Computed values

Within r2SCAN+U, GaCrF6 [R-3] is found to have an electron density-of-states effective mass of 3.0 m₀, an effective density of states in the conduction band at 300 K of 1.3e+20 cm^-3, a CB1–CB2 separation within the CBM spin channel of 0.52 eV, an energy offset to the CBM of the other spin channel of 0.94 eV, a valence-band hole effective mass of 6.6 m₀ and a density-of-states mass md* for holes of 7.7 m₀.
Within r2SCAN+rVV10, Rb4K2BiSb [P-6m2] is found to have an electron density-of-states effective mass of 0.14 m₀, an effective density of states in the conduction band at 300 K of 1.3e+18 cm^-3, a spacing of the two lowest CBs of 2.02 eV, a valence-band hole effective mass of 3.3 m₀, a density-of-states mass md* for holes of 8.1 m₀ and an effective density of states in the valence band at 300 K of 5.7e+20 cm^-3.
Fe2OF3 [Amm2] was studied in r2SCAN+U, where its electron density-of-states effective mass equals 11 m₀, its effective density of states in the conduction band at 300 K equals 9.5e+20 cm^-3, its CB1–CB2 separation within the CBM spin channel equals 0.04 eV, its energy offset to the CBM of the other spin channel equals 2.31 eV, its valence-band hole effective mass equals 7.7 m₀ and its density-of-states mass md* for holes equals 15 m₀.
Within r2SCAN, rubidium palladium oxide (RbPd2O3) [R-3m, no. 166] is found to have an electron density-of-states effective mass of 13 m₀, an effective density of states in the conduction band at 300 K of 1.2e+21 cm^-3, a spacing of the two lowest CBs of 0.01 eV, a valence-band hole effective mass of 2.5 m₀, a density-of-states mass md* for holes of 7.7 m₀ and an effective density of states in the valence band at 300 K of 5.3e+20 cm^-3.